Compound & System & Theory & Remark & Log10 of the uptake rate on Cu(111) over that on SiO2 (150 °C) \\
\hline
bare Cu(111) surface relative to amorphous SiO2 with 4.1 OH nm⁻² & initial uptake of tetrakis(dimethylamido)zirconium after the inhibitor acetic acid (100 Pa; a layer with a one-molecule gap in each cell wherever it stays), precursor gas at 10 Pa & transition-state theory on rev-vdW-DF2//r²SCAN+rVV10 (no better than guessing on published processes) & this method missed its lab check on sticking probabilities; first steps on ideal surfaces, not a film's selectivity; one patch of a glass that a learned potential made; the slab has a lower form; this approach missed its lab check on selectivity; uptake on Cu(111) is rough; uptake on SiO2 is rough & -5.1 \\